Simulation summary

Crystal	Symmetry	System	Theory	Remark	Result	experiment
Ga3AlP3N	R3m	-	HSE06 hybrid DFT	-	theoretical smallest direct gap 0.842 eV	-
ordered Mg0.4Cd0.6S0.8Se0.2	Imm2	-0.75% biaxial strain parallel to (001)	HSE06 hybrid DFT	-	theoretical smallest direct gap 2.641 eV	-
Ga4Al3PAs6	R3m	-3% uniaxial deformation along [0001]	HSE06 hybrid DFT	-	theoretical smallest direct gap 1.587 eV; energy relative to the unstrained cell 9.205 meV/atom; uniaxial stress, positive in tension -4.343 GPa	-
Rb-Li-Bi compound RbLi2Bi	R-3m	-	r2SCAN meta-GGA	-	theoretical smallest direct gap 0.550 eV	-
InY2AlN4	I-4	-	WC	-	theoretical smallest direct gap 1.880 eV	-
SrCdAsI	R-3m	-1% biaxial strain parallel to (0001)	CAM-B3LYP	doubtful: the k-mesh, or the interpolation on it, may be too coarse	theoretical smallest direct gap 4.603 eV	-
RbCdSbBr3Cl3	P1	-	BLYP	-	theoretical smallest direct gap 3.087 eV	-
francium cesium iodide FrCs3I4	Cmmm	-	PBEsol+SOC	-	theoretical smallest direct gap 3.363 eV	-
ordered Rb0.5K0.5ZnAs	P-3m1	in the RbKZn2P2 lattice	LDA (VWN)	-	theoretical smallest direct gap 0.272 eV	-
ordered ZnS0.5Se0.5	R3m	+2% biaxial strain parallel to (0001)	HSE06 hybrid DFT	-	theoretical smallest direct gap 2.579 eV	-
Pb3MoO6	R-3	-	HSE12s	-	theoretical smallest direct gap 2.198 eV; hole mass (harmonic mean over directions) 0.519 m_e; shear modulus (Hill average) 11.66 GPa; Young's modulus (Hill average) 33.14 GPa; elastic constant C11 85.63 GPa; elastic constant C12 60.81 GPa	-
lithium azide	R-3m	-	HSEsol	-	theoretical smallest direct gap 5.542 eV	-
BAl2P2As	P3m1	-	WC	-	theoretical smallest direct gap 0.614 eV	-
ScSb3Se4Te2	Pm	-	HSE06+D3(BJ)	-	theoretical smallest direct gap 1.005 eV; hole mass (harmonic mean over directions) 0.188 m_e	-
ordered Ga0.75Al0.25As0.25P0.75	Pm	-	HSE06 hybrid DFT	-	theoretical smallest direct gap 2.123 eV	-
gallium lead oxide GaPbO3	P-31m	in the AlPbO3 lattice	PBE0-1/3+SOC	-	theoretical smallest direct gap 3.541 eV	-
Li2PbF6	P-31m	-	optB86b-vdW	-	theoretical smallest direct gap 2.922 eV	-
CdBe3Se3Te	R3m	-	HSE06 hybrid DFT	-	theoretical smallest direct gap 2.535 eV	-
Cs3TeO4H	P-43m	-	B1WC	-	theoretical smallest direct gap 2.243 eV	-
ordered Si0.5Ge0.25Sn0.25	Fmm2	-	mBJ	-	theoretical smallest direct gap 0.742 eV	-
rubidium yttrium telluride RbYTe2	R3m	in the CsYTe2 lattice	HSE06 hybrid DFT	-	theoretical smallest direct gap 2.522 eV	-
SrK2SiS3Se	P1	-	rev-vdW-DF2	-	theoretical smallest direct gap 3.091 eV	-
IrSF	P3m1	under 2 GPa	evGW0@r2SCAN	-	theoretical smallest direct gap 3.171 eV	-
sodium zinc arsenate	I-4	-	HSE06 hybrid DFT	-	theoretical smallest direct gap 5.201 eV	-
CaTlSeCl	R3m	-	AK13	-	theoretical smallest direct gap 4.559 eV	-
beryllium monoxide	P42/mnm	under 2.5 GPa	HSEsol	-	theoretical smallest direct gap 9.091 eV	BeO (P63mc) at ambient pressure: band gap = 10.6 eV
Li2GeSe3	Imm2	+2% biaxial strain in the (001) plane, other dimensions held	GGA-PBEsol	-	theoretical smallest direct gap 0.638 eV	-
BaYSe2F	P4/mmm	-	HISS	-	theoretical smallest direct gap 3.071 eV	-
MgLuAlO4	Imma	+2% uniaxial strain along [010]	HSE06 hybrid DFT	-	theoretical smallest direct gap 4.929 eV	-
ordered Rb0.5Na0.5MgP	P4mm	-	MS1	-	theoretical smallest direct gap 1.856 eV	-
strontium scandium bismuth oxide Sr2ScBiO6	R-3	-	HSE06 hybrid DFT	-	theoretical smallest direct gap 3.966 eV	-
ordered Sr2Zn0.5Cd0.5As2	Cm	in the Ca4ZnCdAs4 lattice	vdW-DF2	-	theoretical smallest direct gap 0.567 eV	-